HfGeSi2O8 in Immm by DFT-PBEsol => lowest optical phonon at the zone centre (negative if imaginary) 39.36 cm⁻¹
TiMo$_{2}$ in I4/mmm, no. 139 by DFT-PBE => lowest optical phonon at the zone centre (negative if imaginary) 217.0 cm⁻¹
cinnabar-type HgSe, (0001) biaxial strain, ε = +0.75% by PBE+D3(BJ) => lowest optical phonon at the zone centre (negative if imaginary) 28.88 cm⁻¹
ScLuY$_{2}$O$_{6}$ in I$\bar{4}$2m, no. 121 by SevenNet-l3i5+D3(BJ) (machine-learned potential) => lowest optical phonon at the zone centre (negative if imaginary) -351.8 cm⁻¹
SnSi$_{5}$ in I$\bar{4}$m2, no. 119, using the GeSi$_{5}$ cell parameters by GFN1-xTB (tight binding) => lowest optical phonon at the zone centre (negative if imaginary) 52.41 cm⁻¹
Sr$_{2}$TiNbO$_{6}$ in P4/mmm, no. 123 by DFT-r2SCAN => lowest optical phonon at the zone centre (negative if imaginary) -68.93 cm⁻¹
MnCoAlSi in F$\bar{4}$3m, no. 216 by DFT-PBE => lowest optical phonon at the zone centre (negative if imaginary) 237.4 cm⁻¹
KB$_{12}$Si in P4/mmm, no. 123 by SevenNet-l3i5 (machine-learned potential) => lowest optical phonon at the zone centre (negative if imaginary) -274.4 cm⁻¹
VSe$_{2}$, free-standing 2D crystal, -1% equibiaxial in-plane strain by DFT-PBEsol => lowest optical phonon at the zone centre (negative if imaginary) 124.5 cm⁻¹
TaW6Mo in P2/m by EAM (force field) => lowest optical phonon at the zone centre (negative if imaginary) 78.25 cm⁻¹
RuNiAl$_{4}$ in R$\bar{3}$m, no. 166 by PET-OMat-S (machine-learned potential) => lowest optical phonon at the zone centre (negative if imaginary) 94.56 cm⁻¹
CrO$_{3}$ in Ama2, no. 40, +0.75% [001] uniaxial strain by PBE+D3(BJ) => lowest optical phonon at the zone centre (negative if imaginary) 72.60 cm⁻¹, mean electronic relative permittivity 4.160, long-wavelength refractive index (mean over directions) 2.040; vs measured: CrO3 (Ama2): refractive index = 1.634 (film, at 193 nm)
Mg$_{2}$ZnO$_{3}$ in P$\bar{3}$m1, no. 164, (0001) biaxial strain, ε = +3% by DFT-PBEsol => lowest optical phonon at the zone centre (negative if imaginary) 126.3 cm⁻¹, mean electronic relative permittivity 3.828, long-wavelength refractive index (mean over directions) 1.956, birefringence (extraordinary less ordinary index) -0.041
NbAlCa2S6 in R3, rhombohedral by PET-OMat-S (machine-learned potential) => lowest optical phonon at the zone centre (negative if imaginary) 103.4 cm⁻¹
HgZnSeTe in R3m, no. 160, -3% (10$\bar{1}$0) biaxial strain, out-of-plane dimension fixed by SevenNet-l3i5 (machine-learned potential) => lowest optical phonon at the zone centre (negative if imaginary) 21.51 cm⁻¹
WTe$_{2}$, free-standing 2D crystal, uniaxially strained in-plane by -1.6%, normal to a shortest lattice vector by DFT-PBEsol => lowest optical phonon at the zone centre (negative if imaginary) 122.1 cm⁻¹